Simulation summary

| crystal | case | method | remark | Bader charge of the reacting Ru atom at the transition state [e] | Bader charge of the reacting Si atom at the transition state [e] | Bader charge of the reacting H atom at the transition state [e] |
|---|---|---|---|---|---|---|
| Ru(0001) surface, no adsorbates or surface termination groups | reaction SiH3* → SiH2* + H* (further dissociation; following SiH4 → SiH3* + H*; the grafted Si is bonded to three Ru of the surface), cell cross-section 1.01 nm² parallel to the surface | r2SCAN+rVV10 | other bonds change too | -0.01 | 1.37 | -0.18 |